We ran DFT (PBE) on Pd2GeSi (space group Pmn21, orthorhombic) and found that its atomic volume is 15.8 Å3/atom.
We ran DFT (PBE) on ScYLa2O6 (space group Cm, monoclinic) (remark: doubtful: it includes the strain energy of another functional's geometry) and found that its formation enthalpy is -3.30 eV atom⁻¹.